Simulation summary

crystal	symmetry	theory	remark	ΔE_mix vs. P4/mmm NiAuSn4 and P4/mmm CoAuSn4 [meV per atom]
CoNiAu2Sn8	I4/mmm	r2SCAN meta-GGA	doubtful	-1.588